## Rb2PdH6 (space group Fm-3m), +1% biaxial strain in the (001) plane
DFT-HSE06 results
theoretical E_gap: 4.53 eV

## ZrMnO4 (space group P21/c), at 1.5 GPa
DFT-PBEsol results
net magnetic moment μ: 0.00 μB per atom

## Ba5Bi2OTe (space group P4/mmm, tetragonal)
MACE-MPA-0 (machine-learned potential) results
single-crystal elastic constant C44: 12.33 GPa
ν (Hill average): 0.266
polycrystalline longitudinal sound velocity: 3.016 km s⁻¹
isotropic aggregate V_S: 1.704 km s⁻¹
Debye temperature from elastic constants: 164.4 K

## Sb2Se2S (space group R3m, rhombohedral)
TASK results
electron effective mass: 0.26 m_0

## Cu3As2O8 (space group P-1, triclinic)
DFT-PBEsol results
remark: not the ground state
E_form: -0.91 eV atom⁻¹
observed: Cu3As2O8 (P21/c): formation enthalpy -1522.6 kJ/mol, or -1.2139 eV/atom (298 K)

## HfTi2SiO8 (space group Pmmn, orthorhombic)
TPSS results
theoretical lowest direct bandgap: 1.811 eV

## In5GaP6 (space group P3m1, trigonal)
DFT-PBEsol results
electron effective mass: 0.07 m_0

## RuCo2Ni2Si10 (space group R3m), -1.2% biaxial strain in the (0001) plane
MACE-MPA-0 (machine-learned potential) results
energy relative to the unstrained structure: 2.935 meV per atom
mean in-plane stress (negative in compression): -2.891 GPa

## Zr2CoNiSi2 (space group C2/m), +1.5% uniaxial strain along [100]
optB86b-vdW results
theoretical E_gap: 0.00 eV

## Ti4O5 (space group I4/m), +1% biaxial strain in the (100) plane
DFT-HSE06 results
cell volume per atom: 10.0 Å³ per atom

## pyrochlore-type In2Si2O7, +3.6% shear strain between [001] and [110]
DD-r2SCANH results
theoretical E_gap: 4.86 eV

## CsKSn2As2 (space group P3m1)
DFT-r2SCAN results
cell volume per atom: 33.9 Å³ per atom

## U2PdC2 (space group I4/mmm, tetragonal)
DFT-PBEsol results
single-crystal elastic constant C13: 128.3 GPa
single-crystal elastic constant C33: 276.6 GPa
single-crystal elastic constant C44: 44.87 GPa
maximum local spin moment: 0.922 μ_B
ν (Hill average): 0.380
polycrystalline longitudinal sound velocity: 4.132 km s⁻¹

## InAl3N2As2 (space group Cm, monoclinic), at 3 GPa
DFT-PBEsol results
DOS within ~0.2 eV of E_F: 0.075 states/eV per atom

## WMoO6, sheet, +1% biaxial strain in its plane
DFT-r2SCAN results
mean nearest-neighbour distance: 1.777 Å
distance between the outermost atomic planes: 6.281 Å
shortest bond length from O to its first coordination sphere: 1.669 Å
maximum first-shell O–neighbour separation r_max: 2.069 Å

## Sb4Ta2O11 (space group P-1, triclinic), -1.5% biaxial strain in the (001) plane
MACE-MPA-0+D3(BJ) (machine-learned potential) results
energy relative to the unstrained structure: 4.232 meV per atom
mean in-plane stress (negative in compression): -3.219 GPa